Relaxed structures from a DFT study of interstitial H in amorphous In-Sn oxide (In:Sn = 9:1)

They can include metastable forms and reference structures, such as a clean host or a free molecule. Learned potentials proposed many of the starting structures, and made any amorphous part.

A periodic cell (HIn54O93Sn6, charge +1), relaxed in r2SCAN:
154
Lattice="12.6427 0 0 0 12.6427 0 0 0 12.6427" pbc="T T T"
O 6.109 9.513 0.022
O 11.766 10.776 0.05
O 3.615 7.686 0.053
O 12.375 5.122 0.22
In 1.574 7.276 0.238
O 1.702 12.614 0.196
O 5.436 4.084 0.523
O 10.773 1.351 0.612
Sn 4.057 9.536 0.619
O 9.828 3.955 0.654
In 10.566 9.373 0.915
In 6.729 11.402 0.858
In 8.759 1.977 1.049
O 2.037 9.537 1.023
In 1.922 2.001 1.135
Sn 10.56 5.83 1.146
O 8.663 8.654 1.103
O 8.501 12.464 1.143
O 5.9 6.772 1.262
O 11.5 7.611 1.309
O 3.986 1.283 1.353
O 4.559 11.342 1.423
In 0.721 11.167 1.455
In 7.133 4.97 1.619
O 0.034 2.94 1.826
O 2.713 3.832 1.925
In 4.713 3.146 2.226
O 1.558 6.818 2.204
O 8.837 5.986 2.288
O 7.287 2.897 2.378
In 0.888 4.81 2.49
O 12.103 12.239 2.736
O 4.239 8.897 2.821
O 10.119 10.228 2.798
O 0.119 9.549 2.894
O 7.197 10.645 2.855
O 9.598 1.436 3.046
O 11.544 5.563 3.009
In 3.534 12.623 2.959
In 11.756 1.565 3.052
O 1.775 1.253 3.169
In 5.149 7.009 3.195
In 2.135 8.905 3.205
In 9.013 11.973 3.183
In 8.547 8.867 3.278
O 5.636 4.939 3.374
In 12.045 7.649 3.49
O 2.259 11.018 3.668
O 4.391 1.97 3.939
O 6.716 8.097 4.018
O 7.214 0.444 4.112
In 5.623 10.104 4.1
Sn 8.121 2.315 4.181
In 9.595 5.743 4.281
O 10.052 7.699 4.257
In 11.863 10.926 4.343
O 9.478 3.75 4.433
O 1.37 4.411 4.52
In 2.5 2.677 4.6
O 1.337 7.53 4.668
O 4.562 11.897 4.749
H 7.308 0.006 5.001
O 11.937 2.194 5.038
O 10.069 11.811 5.035
O 4.431 6.801 5.297
O 11.897 9.079 5.421
O 6.7 2.891 5.542
In 5.875 4.892 5.511
In 2.487 5.876 5.467
O 8.475 9.583 5.471
In 5.379 1.101 5.55
O 7.851 5.93 5.727
In 2.565 11.433 5.767
O 9.034 1.7 5.933
O 3.774 4.195 5.893
O 2.334 1.184 6.099
Sn 10.477 3.135 6.113
In 7.329 8.021 6.14
O 5.659 9.566 6.136
O 0.43 11.636 6.131
O 10.82 5.217 6.235
O 2.714 9.341 6.392
In 10.187 9.142 6.544
In 0.293 1.234 6.622
In 0.875 8.463 6.604
O 6.921 12.549 6.673
In 9.173 12.46 6.848
In 4.323 8.14 7.137
O 1.31 6.436 7.231
O 4.862 1.872 7.387
O 11.104 0.567 7.537
In 9.085 5.623 7.538
O 11.946 3.061 7.619
In 5.699 11.093 7.593
O 3.631 11.723 7.637
O 6.212 4.546 7.696
O 9.123 7.763 7.715
In 7.295 2.445 7.754
O 9.192 3.543 7.778
In 12.401 5.118 7.752
O 6.26 7.48 7.82
In 4.234 3.893 7.94
O 12.173 9.276 8.043
O 9.921 10.78 7.954
In 12.171 11.503 8.165
In 3.093 1.023 8.287
O 3.978 6.23 8.369
O 0.982 0.539 8.537
O 8.717 0.997 8.756
O 2.654 3.018 8.831
O 4.61 9.528 8.782
O 11.024 6.182 8.989
In 10.618 1.962 9.138
Sn 6.073 6.056 9.208
O 1.903 8.594 9.299
O 6.876 11.061 9.377
O 8.121 5.685 9.506
In 2.285 6.562 9.536
In 2.9 10.551 9.526
O 6.305 2.006 9.575
O 0.868 4.969 9.614
In 8.951 10.329 9.728
In 9.482 7.379 9.921
Sn 12.623 9.021 10.003
O 0.686 10.899 9.986
O 2.979 12.616 10.213
O 5.146 4.654 10.347
In 7.388 0.418 10.362
O 11.494 0.508 10.474
O 10.666 9.108 10.465
In 5.824 9.453 10.485
O 10.745 3.548 10.603
O 7.955 8.685 10.604
In 0.937 0.397 10.759
In 2.374 3.626 10.795
In 11.921 5.593 10.835
O 5.691 7.305 10.795
O 0.38 7.465 11.193
O 8.823 11.737 11.187
In 8.858 4.393 11.287
In 5.756 2.884 11.396
O 3.97 10.415 11.394
O 2.686 5.612 11.474
O 3.773 2.272 11.562
O 0.946 2.401 11.748
O 10.078 6.258 11.715
O 7.888 2.506 11.795
O 6.05 0.108 11.981
In 3.949 0.115 12.13
In 4.722 5.928 12.195
In 10.498 12.329 12.154
O 7.483 5.596 12.254
In 11.703 3.038 12.534
In 7.337 7.693 12.526

A periodic cell (HIn54O93Sn6, charge +1), relaxed in HSE06:
154
Lattice="12.6427 0 0 0 12.6427 0 0 0 12.6427" pbc="T T T"
O 6.105 9.514 0.027
O 3.628 7.69 0.079
O 11.719 10.768 0.079
O 12.351 5.077 0.213
In 1.6 7.311 0.225
O 1.672 12.603 0.193
O 5.438 4.087 0.526
O 10.725 1.34 0.582
O 9.83 3.939 0.638
Sn 4.062 9.545 0.617
In 6.706 11.401 0.872
In 8.742 1.977 1.048
In 10.542 9.365 0.958
O 2.047 9.553 1.032
In 1.882 1.956 1.148
Sn 10.549 5.798 1.142
O 8.641 8.667 1.139
O 8.438 12.486 1.171
O 3.959 1.269 1.347
O 5.901 6.767 1.268
O 11.447 7.591 1.293
In 0.689 11.16 1.44
O 4.558 11.336 1.431
In 7.119 4.96 1.62
O 0.01 2.886 1.825
O 2.674 3.832 1.77
In 4.638 3.163 2.188
O 1.485 6.82 2.167
O 8.836 5.936 2.281
O 7.329 2.917 2.396
In 0.882 4.782 2.422
O 4.237 8.892 2.829
O 10.101 10.266 2.805
O 12.158 12.251 2.776
O 0.11 9.549 2.883
O 7.181 10.656 2.881
O 11.553 5.53 2.977
In 3.535 12.623 2.969
O 9.601 1.434 3.052
In 11.732 1.559 3.09
O 1.82 1.267 3.188
In 5.169 7.021 3.201
In 2.135 8.935 3.197
In 8.972 11.989 3.191
In 8.556 8.884 3.31
O 5.608 4.948 3.375
In 12.081 7.609 3.416
O 2.296 11.004 3.708
O 4.405 2.012 3.931
O 6.715 8.113 4.024
In 5.606 10.111 4.104
O 7.226 0.47 4.151
Sn 8.142 2.329 4.19
O 10.095 7.68 4.167
In 9.6 5.748 4.264
In 11.815 10.906 4.332
O 1.453 4.416 4.426
O 9.485 3.764 4.457
In 2.518 2.668 4.633
O 1.346 7.549 4.631
O 4.568 11.924 4.746
H 7.322 0.046 5.043
O 10.041 11.814 5.035
O 11.934 2.207 5.062
O 4.417 6.807 5.293
In 2.484 5.883 5.44
O 11.868 9.089 5.433
In 5.393 1.117 5.541
In 5.868 4.882 5.501
O 8.508 9.52 5.475
O 6.72 2.896 5.556
O 7.847 5.937 5.718
In 2.563 11.419 5.786
O 9.06 1.709 5.936
O 3.769 4.211 5.902
O 2.306 1.206 6.12
Sn 10.476 3.156 6.13
In 7.317 8.013 6.135
O 5.654 9.578 6.134
O 0.434 11.636 6.129
O 10.82 5.223 6.255
O 2.693 9.331 6.44
In 0.278 1.226 6.63
In 0.857 8.445 6.56
In 10.193 9.138 6.591
O 6.928 12.546 6.68
In 9.193 12.474 6.859
In 4.322 8.148 7.138
O 1.281 6.421 7.176
O 4.836 1.869 7.368
In 9.073 5.633 7.53
O 11.123 0.539 7.566
O 11.925 3.066 7.635
In 5.699 11.1 7.591
O 3.633 11.727 7.635
O 6.191 4.553 7.693
O 9.13 7.753 7.731
In 7.315 2.462 7.757
O 9.171 3.569 7.757
In 12.386 5.126 7.776
O 6.251 7.478 7.806
In 4.231 3.885 7.926
O 12.211 9.266 8.04
O 9.915 10.776 7.961
In 12.209 11.481 8.147
In 3.087 1.024 8.286
O 3.978 6.239 8.369
O 0.994 0.535 8.537
O 8.734 1.015 8.755
O 4.618 9.539 8.784
O 2.692 3.019 8.874
O 11.032 6.185 9.014
In 10.633 1.949 9.15
Sn 6.072 6.065 9.2
O 1.916 8.571 9.369
O 6.883 11.047 9.371
O 8.111 5.693 9.498
In 2.31 6.548 9.541
In 2.906 10.535 9.541
O 6.334 2.004 9.559
O 0.875 4.997 9.615
In 8.957 10.317 9.735
In 9.479 7.366 9.933
Sn 12.63 9.003 9.997
O 0.685 10.882 9.975
O 2.98 12.599 10.218
In 7.378 0.398 10.337
O 5.18 4.677 10.361
O 10.674 9.095 10.419
O 11.526 0.532 10.491
In 5.829 9.452 10.489
O 10.734 3.533 10.602
O 7.968 8.686 10.626
In 0.952 0.397 10.748
In 2.401 3.621 10.833
O 5.692 7.314 10.78
In 11.931 5.599 10.851
O 0.351 7.483 11.236
O 8.844 11.76 11.155
In 8.862 4.399 11.301
In 5.78 2.907 11.371
O 3.975 10.394 11.395
O 3.825 2.265 11.534
O 2.714 5.613 11.462
O 0.96 2.396 11.745
O 10.081 6.241 11.712
O 7.866 2.54 11.81
O 6.047 0.061 11.953
In 3.962 0.141 12.117
In 10.512 12.329 12.121
In 4.744 5.94 12.19
O 7.496 5.615 12.269
In 11.692 3.009 12.521
In 7.34 7.701 12.551

A periodic cell (HIn54O93Sn6, charge +1), relaxed in r2SCAN:
154
Lattice="12.6427 0 0 0 12.6427 0 0 0 12.6427" pbc="T T T"
O 6.088 9.515 0.01
O 3.525 7.696 0.155
O 11.839 10.923 0.167
O 1.744 12.639 0.205
O 12.376 5.148 0.401
O 10.729 1.416 0.496
O 5.482 4.129 0.472
In 1.448 7.744 0.48
Sn 4.045 9.565 0.64
O 9.822 4.044 0.757
O 8.702 8.684 0.812
In 10.595 9.446 0.761
In 6.808 11.387 0.847
O 2.044 9.728 0.968
In 1.945 2.008 1.065
In 8.778 1.971 1.08
Sn 10.531 5.906 1.233
O 5.877 6.783 1.234
O 8.556 12.464 1.179
O 4.036 1.259 1.299
O 11.529 7.698 1.311
O 2.769 3.882 1.635
In 7.17 5.041 1.642
In 0.783 11.272 1.618
O 4.724 11.209 1.682
O 0.041 2.936 1.83
In 4.715 3.158 2.149
O 1.424 6.817 2.272
O 7.41 3.031 2.354
In 0.99 4.782 2.358
O 8.816 6.293 2.397
O 4.102 8.838 2.833
O 10.096 10.117 2.754
O 7.295 10.569 2.825
In 8.472 8.694 2.903
O 12.075 12.236 2.9
In 3.614 0.077 2.961
O 0.318 9.565 3.034
O 1.819 1.342 3.135
O 9.733 1.409 3.061
In 11.872 1.598 3.169
O 11.384 5.756 3.188
In 5.033 6.974 3.154
O 5.558 4.924 3.314
In 8.959 11.946 3.268
In 12.299 7.626 3.429
O 2.268 11.212 3.655
O 6.619 8.168 3.797
In 2.27 9.096 3.785
In 5.523 10.192 3.847
O 4.47 2.009 3.912
O 7.272 0.538 3.96
Sn 8.216 2.304 4.148
O 1.516 4.379 4.358
In 9.566 5.93 4.449
In 11.825 10.812 4.404
O 9.471 3.864 4.486
In 2.603 2.646 4.67
O 4.587 11.922 4.72
O 1.357 7.426 4.765
O 9.197 8.005 4.825
O 12.004 2.335 5.114
O 9.892 11.301 5.217
O 4.39 6.752 5.264
O 11.735 8.818 5.33
In 5.692 0.97 5.388
In 5.802 4.77 5.445
O 6.805 2.886 5.536
In 2.464 5.782 5.543
O 7.653 5.909 5.623
O 9.2 1.611 5.831
In 7.193 8.057 5.826
In 2.536 11.566 5.796
O 5.467 9.514 5.885
O 3.77 4.147 5.982
O 2.296 1.161 6.114
O 2.608 9.352 6.054
O 0.359 11.618 6.118
Sn 10.437 3.183 6.162
O 10.579 5.319 6.46
In 9.998 9.321 6.474
In 0.797 8.396 6.642
In 0.276 1.308 6.7
O 6.985 0.011 6.88
O 7.937 9.741 6.873
In 9.159 12.449 6.902
In 4.3 8.133 7.04
O 4.932 1.835 7.244
O 1.251 6.335 7.249
O 11.093 0.635 7.532
In 8.558 5.428 7.484
In 6.07 10.825 7.463
O 3.599 11.632 7.629
O 11.863 3.165 7.693
O 6.301 4.595 7.672
O 6.382 7.471 7.737
In 7.21 2.207 7.758
O 9.052 3.424 7.775
In 12.229 5.235 7.911
O 9.216 7.62 7.86
O 12.073 9.321 7.916
In 4.383 3.794 8.021
H 8.333 8.041 7.954
O 10.037 10.874 8.098
In 3.187 0.959 8.247
In 12.148 11.539 8.213
O 4.011 6.304 8.303
O 1 0.531 8.541
O 4.631 9.461 8.694
O 2.71 2.954 8.775
O 8.731 0.954 8.867
O 1.827 8.511 8.991
In 10.596 1.963 9.181
Sn 6.018 6.134 9.186
O 11.529 6.794 9.25
In 2.879 10.514 9.431
In 2.294 6.524 9.477
O 6.843 11.053 9.451
O 6.205 1.905 9.598
O 8.137 5.696 9.563
O 0.834 4.92 9.669
In 8.927 10.312 9.738
Sn 12.535 8.86 9.831
O 0.7 10.771 9.932
In 9.576 7.336 10.032
O 5.172 4.616 10.205
O 2.967 12.587 10.187
In 7.365 0.37 10.41
O 11.497 0.417 10.416
O 7.916 8.607 10.47
In 5.766 9.487 10.469
O 10.757 3.592 10.603
O 10.669 9.155 10.606
In 2.356 3.566 10.725
In 0.928 0.315 10.761
O 5.617 7.297 10.825
In 12.155 5.759 11.045
In 8.906 4.38 11.326
O 2.757 5.54 11.316
O 0.58 7.615 11.276
O 8.774 11.656 11.276
In 5.786 2.932 11.367
O 3.95 10.39 11.368
O 3.8 2.286 11.534
O 0.917 2.386 11.723
O 7.9 2.514 11.801
O 10.201 6.241 11.763
O 6.035 0.055 12.024
In 3.953 0.172 12.038
In 10.482 12.341 12.134
In 4.592 5.931 12.242
O 7.608 5.63 12.31
In 7.253 7.685 12.398
In 11.702 3.096 12.547

A periodic cell (HIn54O93Sn6, charge +1), relaxed in HSE06:
154
Lattice="12.6427 0 0 0 12.6427 0 0 0 12.6427" pbc="T T T"
O 1.712 0.003 0.235
O 3.586 7.697 0.157
O 11.794 10.929 0.218
O 12.34 5.108 0.401
In 1.535 7.712 0.436
O 5.484 4.136 0.484
Sn 4.057 9.586 0.585
O 10.724 1.442 0.659
O 9.802 4.024 0.741
O 8.69 8.693 0.829
In 10.593 9.426 0.795
In 6.774 11.417 0.807
O 2.059 9.708 0.933
In 1.907 1.989 1.126
In 8.744 2.019 1.113
Sn 10.519 5.865 1.237
O 5.892 6.789 1.227
O 8.473 12.527 1.207
O 4.026 1.281 1.268
O 11.427 7.668 1.379
O 2.744 3.868 1.625
In 7.152 5.049 1.639
In 0.802 11.25 1.621
O 4.705 11.233 1.609
O 0.032 2.925 1.876
In 4.677 3.181 2.146
O 1.388 6.786 2.211
O 7.414 3.053 2.4
In 0.996 4.756 2.396
O 8.812 6.24 2.389
O 10.055 10.164 2.75
O 4.107 8.837 2.833
O 7.249 10.583 2.807
In 3.63 0.081 2.935
In 8.459 8.715 2.9
O 12.124 12.252 2.904
O 0.306 9.533 3.01
O 9.651 1.39 3.143
In 11.754 1.59 3.133
In 5.043 6.976 3.145
O 1.898 1.339 3.16
O 11.381 5.708 3.19
O 5.541 4.932 3.334
In 8.872 11.956 3.284
In 12.31 7.577 3.394
O 2.268 11.181 3.594
In 2.261 9.064 3.748
O 6.621 8.17 3.783
In 5.503 10.18 3.846
O 4.509 2.005 3.902
O 7.232 0.548 4.024
Sn 8.152 2.311 4.207
In 11.755 10.783 4.327
O 1.597 4.364 4.376
In 9.557 5.914 4.422
O 9.402 3.859 4.534
In 2.665 2.627 4.713
O 1.366 7.367 4.721
O 4.547 11.899 4.694
O 9.206 7.973 4.779
O 11.891 2.316 5.091
O 9.878 11.323 5.177
O 4.401 6.747 5.271
O 11.728 8.803 5.294
In 5.658 0.907 5.429
In 5.76 4.797 5.483
O 6.745 2.864 5.635
In 2.518 5.745 5.598
O 7.652 5.896 5.631
In 2.425 11.552 5.717
In 7.204 8.024 5.789
O 5.513 9.538 5.875
O 9.113 1.665 5.964
O 2.594 9.312 5.982
O 2.167 1.146 6.083
O 3.809 4.093 6.075
O 0.27 11.6 6.058
Sn 10.423 3.234 6.176
O 10.607 5.337 6.444
In 10.039 9.259 6.477
In 0.792 8.354 6.56
In 0.185 1.296 6.651
O 8.013 9.719 6.733
In 9.231 12.392 6.885
O 7.068 12.617 6.896
In 4.301 8.245 7.025
O 4.747 1.529 7.212
O 1.26 6.339 7.248
In 8.557 5.481 7.493
In 6.304 10.739 7.461
O 11.083 0.586 7.563
In 7.49 2.151 7.661
O 11.861 3.162 7.68
O 6.237 4.684 7.67
O 6.47 7.543 7.742
O 3.085 11.552 7.661
O 9.114 3.519 7.803
In 12.237 5.237 7.92
O 9.236 7.631 7.858
H 8.336 8.012 7.949
O 12.138 9.259 7.892
In 4.633 3.429 8.078
O 10.071 10.814 8.097
In 12.208 11.478 8.137
In 2.965 0.899 8.233
O 4.038 6.557 8.321
O 0.845 0.624 8.593
O 4.728 9.64 8.619
O 2.815 2.947 8.803
O 8.816 0.965 8.913
Sn 5.974 6.192 9.134
O 1.851 8.509 9.116
In 10.697 1.941 9.218
O 11.531 6.772 9.261
O 6.306 2.091 9.425
In 2.32 6.501 9.445
In 2.843 10.485 9.46
O 6.97 11.065 9.454
O 8.138 5.728 9.555
O 0.846 4.93 9.668
Sn 12.55 8.839 9.83
In 9.03 10.351 9.83
O 0.621 10.778 9.92
In 9.581 7.335 10.037
O 2.897 12.581 10.231
O 5.212 4.711 10.254
In 7.377 0.429 10.36
In 5.806 9.523 10.434
O 7.973 8.647 10.502
O 11.492 0.559 10.621
O 10.771 3.58 10.631
O 10.696 9.136 10.589
In 2.398 3.571 10.727
In 0.89 0.297 10.809
O 5.657 7.357 10.795
In 12.16 5.751 11.058
In 5.856 3.011 11.325
In 8.923 4.405 11.316
O 2.781 5.554 11.299
O 0.5 7.625 11.339
O 3.963 10.334 11.307
O 8.808 11.743 11.297
O 3.92 2.317 11.436
O 0.974 2.416 11.767
O 7.895 2.528 11.789
O 10.202 6.23 11.762
O 6.026 0.048 11.918
In 3.957 0.268 12.007
In 4.645 5.946 12.188
O 7.611 5.635 12.31
In 10.46 12.389 12.262
In 7.263 7.698 12.386
In 11.712 3.064 12.553
O 6.099 9.546 12.626

A periodic cell (HIn54O93Sn6, charge -1), relaxed in r2SCAN:
154
Lattice="12.6427 0 0 0 12.6427 0 0 0 12.6427" pbc="T T T"
O 6.065 9.549 0.101
O 11.804 10.823 0.135
O 1.71 0.002 0.207
O 12.433 5.114 0.284
O 3.443 7.676 0.257
O 10.724 1.353 0.367
O 5.402 4.177 0.436
In 1.319 7.706 0.516
O 9.871 3.97 0.594
Sn 4.008 9.548 0.693
In 10.576 9.401 0.92
In 6.712 11.469 0.867
In 8.786 1.996 0.982
In 1.896 2.03 1.109
Sn 10.58 5.844 1.138
O 8.708 8.6 1.08
O 2.01 9.662 1.105
O 8.505 12.498 1.125
O 11.615 7.646 1.221
O 3.965 1.357 1.301
O 5.894 6.812 1.261
O 4.532 11.388 1.421
In 7.133 5.013 1.558
In 0.746 11.258 1.579
O 2.71 3.926 1.665
O 0.016 2.909 1.787
In 4.671 3.208 2.158
O 7.346 3.003 2.272
O 8.859 5.965 2.265
In 0.928 4.808 2.421
O 1.457 6.875 2.35
O 10.103 10.309 2.764
O 7.196 10.656 2.817
O 12.128 12.287 2.832
In 3.574 0.071 2.936
O 4.183 8.935 2.868
O 9.675 1.532 2.973
O 11.555 5.529 2.981
O 0.171 9.545 2.988
In 11.805 1.61 3.135
O 1.834 1.37 3.187
In 5.135 7.04 3.191
In 8.573 8.9 3.248
In 8.921 12.056 3.203
O 5.56 4.946 3.321
In 12.143 7.594 3.498
In 2.166 9.016 3.562
O 2.223 11.167 3.609
O 7.224 0.572 3.932
O 4.478 1.981 3.899
O 6.702 8.169 3.976
In 5.617 10.139 4.044
Sn 8.134 2.339 4.095
O 10.112 7.691 4.071
In 9.598 5.778 4.27
O 1.527 4.365 4.416
In 11.783 10.886 4.371
O 9.432 3.804 4.521
In 2.661 2.661 4.724
O 4.557 11.876 4.701
O 1.307 7.44 4.789
O 10.071 11.904 4.972
O 11.94 2.281 5.088
O 4.383 6.805 5.25
In 5.68 0.933 5.377
O 11.861 9.015 5.425
O 8.602 9.545 5.388
O 6.735 2.914 5.486
In 5.812 4.85 5.455
In 2.491 5.788 5.556
O 7.733 6.069 5.612
In 2.492 11.561 5.732
O 9.004 1.708 5.936
O 3.819 4.153 6.044
O 2.61 9.396 6.001
O 2.295 1.137 6.116
In 7.305 8.148 6.129
O 5.571 9.525 6.082
O 0.359 11.674 6.138
Sn 10.452 3.151 6.176
O 10.694 5.245 6.373
In 0.259 1.243 6.65
In 0.841 8.44 6.667
In 10.201 9.097 6.657
In 9.159 12.414 6.761
O 6.984 12.508 6.824
In 4.132 8.266 6.975
O 4.908 1.676 7.21
O 1.288 6.351 7.255
In 8.677 5.48 7.45
O 11.053 0.633 7.506
In 7.39 2.227 7.638
O 6.382 4.649 7.555
O 3.578 11.594 7.63
O 11.934 3.111 7.663
O 9.232 7.539 7.681
In 5.765 11.016 7.69
O 9.17 3.48 7.83
In 12.271 5.203 7.859
O 7.432 9.447 7.967
O 12.085 9.391 7.954
O 9.919 10.832 7.961
In 4.615 3.617 8.084
In 3.126 0.94 8.241
O 4.056 6.534 8.21
In 12.075 11.574 8.286
O 0.987 0.529 8.551
H 7.154 8.73 8.558
O 2.796 2.962 8.735
O 8.723 0.948 8.843
O 4.589 9.423 8.763
O 1.796 8.525 8.935
Sn 6.047 6.282 9.136
In 10.601 1.955 9.155
O 11.572 6.822 9.184
In 2.322 6.522 9.395
O 6.253 2.105 9.452
O 8.283 5.675 9.547
In 2.83 10.477 9.5
O 0.857 4.907 9.62
In 8.736 10.366 9.629
O 6.574 11.261 9.657
Sn 12.504 8.856 9.847
In 9.543 7.396 9.88
O 5.198 4.682 10.044
O 0.693 10.761 9.986
O 2.986 12.559 10.208
O 11.506 0.311 10.319
In 7.337 0.521 10.425
O 10.595 9.199 10.447
O 10.803 3.574 10.539
O 7.879 8.65 10.574
In 5.702 9.514 10.59
In 2.374 3.572 10.674
In 0.942 0.311 10.769
O 5.586 7.342 10.918
In 12.144 5.759 10.965
In 8.933 4.427 11.236
O 2.804 5.549 11.228
O 0.602 7.612 11.245
O 8.746 11.708 11.173
In 5.784 3.043 11.301
O 3.847 2.295 11.441
O 3.855 10.306 11.411
O 0.952 2.364 11.679
O 7.878 2.544 11.711
O 10.206 6.277 11.699
In 3.95 0.196 12.099
O 6.035 0.225 12.066
In 10.479 12.245 12.056
O 7.566 5.632 12.236
In 4.564 6.014 12.265
In 11.723 3.057 12.475
In 7.314 7.718 12.492

A periodic cell (HIn54O93Sn6, charge -1), relaxed in HSE06:
154
Lattice="12.6427 0 0 0 12.6427 0 0 0 12.6427" pbc="T T T"
O 6.051 9.55 0.103
O 1.675 0.004 0.21
O 11.757 10.816 0.165
O 10.689 1.342 0.345
O 12.426 5.077 0.279
O 3.441 7.689 0.289
O 5.392 4.196 0.432
In 1.329 7.737 0.526
O 9.884 3.957 0.585
Sn 4.005 9.562 0.689
In 6.687 11.462 0.886
In 8.77 1.988 0.974
In 10.56 9.389 0.969
In 1.874 2 1.132
Sn 10.584 5.817 1.138
O 8.682 8.623 1.099
O 2.013 9.681 1.126
O 8.449 12.51 1.147
O 11.583 7.632 1.224
O 3.954 1.348 1.296
O 5.895 6.81 1.272
O 4.528 11.378 1.44
In 7.129 5.009 1.55
O 2.685 3.899 1.637
In 0.713 11.26 1.567
O 0.002 2.87 1.793
In 4.638 3.217 2.138
O 7.377 3.018 2.275
O 8.867 5.929 2.253
O 1.416 6.847 2.318
In 0.919 4.785 2.402
O 10.08 10.33 2.779
O 7.174 10.659 2.842
In 3.583 0.071 2.948
O 4.171 8.928 2.882
O 12.162 12.294 2.871
O 9.672 1.529 2.972
O 11.561 5.508 2.967
O 0.159 9.552 2.984
O 1.871 1.363 3.195
In 11.776 1.604 3.154
In 5.143 7.044 3.201
In 8.889 12.063 3.215
O 5.548 4.951 3.325
In 8.565 8.91 3.266
In 12.154 7.58 3.458
In 2.159 9.051 3.557
O 2.244 11.165 3.656
O 7.235 0.592 3.946
O 4.489 1.996 3.886
O 10.126 7.676 3.995
O 6.694 8.175 3.978
Sn 8.149 2.346 4.094
In 5.594 10.136 4.05
In 9.602 5.783 4.253
O 1.573 4.364 4.381
In 11.745 10.881 4.374
O 9.427 3.822 4.534
In 2.681 2.655 4.728
O 4.571 11.889 4.7
O 1.314 7.471 4.751
O 10.033 11.891 4.987
O 11.928 2.279 5.098
O 4.361 6.814 5.242
In 5.699 0.932 5.389
In 5.818 4.822 5.447
O 11.823 9.022 5.428
O 8.617 9.484 5.392
O 6.742 2.901 5.462
In 2.487 5.8 5.529
O 7.73 6.083 5.636
In 2.481 11.563 5.756
O 9.018 1.732 5.943
O 3.817 4.17 6.04
O 2.275 1.149 6.116
In 7.284 8.141 6.123
O 2.582 9.398 6.06
O 5.555 9.507 6.083
O 0.353 11.679 6.144
Sn 10.456 3.177 6.177
O 10.714 5.255 6.374
In 0.808 8.432 6.632
In 0.249 1.246 6.655
In 10.19 9.111 6.691
In 9.15 12.447 6.781
O 6.976 12.461 6.807
In 4.111 8.269 6.981
O 4.889 1.684 7.2
O 1.263 6.358 7.21
O 11.066 0.621 7.528
O 6.405 4.554 7.524
In 8.696 5.513 7.462
O 3.577 11.6 7.639
In 7.402 2.327 7.651
O 11.931 3.12 7.659
O 9.28 7.541 7.717
In 5.772 10.992 7.688
O 9.189 3.52 7.81
In 12.272 5.21 7.87
O 12.104 9.39 7.949
O 7.426 9.402 7.958
O 9.908 10.842 7.966
In 4.598 3.627 8.059
In 3.127 0.943 8.234
O 4.034 6.541 8.189
In 12.098 11.564 8.268
O 1.002 0.527 8.545
H 7.176 8.684 8.553
O 8.715 0.994 8.817
O 2.814 2.955 8.762
O 4.583 9.43 8.764
O 1.792 8.499 8.987
Sn 6.049 6.315 9.117
In 10.608 1.949 9.152
O 11.603 6.818 9.205
In 2.333 6.512 9.381
O 6.271 2.093 9.452
In 2.829 10.472 9.51
O 0.871 4.928 9.625
O 8.344 5.657 9.559
In 8.742 10.344 9.632
O 6.597 11.228 9.643
Sn 12.512 8.845 9.838
In 9.561 7.383 9.9
O 5.221 4.692 9.988
O 0.696 10.754 9.966
O 2.99 12.559 10.224
O 11.538 0.329 10.324
In 7.326 0.505 10.394
O 10.604 9.189 10.409
O 10.796 3.532 10.546
O 7.891 8.646 10.589
In 5.702 9.504 10.591
In 2.393 3.576 10.69
In 0.958 0.325 10.756
O 5.59 7.341 10.926
In 12.172 5.778 10.987
O 8.779 11.744 11.121
In 8.952 4.43 11.247
O 2.841 5.552 11.206
In 5.807 3.094 11.265
O 0.563 7.643 11.292
O 3.891 2.322 11.429
O 3.849 10.261 11.4
O 0.971 2.369 11.681
O 7.858 2.575 11.723
O 10.231 6.261 11.708
O 6.032 0.16 12.033
In 10.501 12.245 12.019
In 3.968 0.257 12.082
O 7.589 5.646 12.249
In 4.564 6.046 12.277
In 11.719 3.031 12.468
In 7.314 7.721 12.505
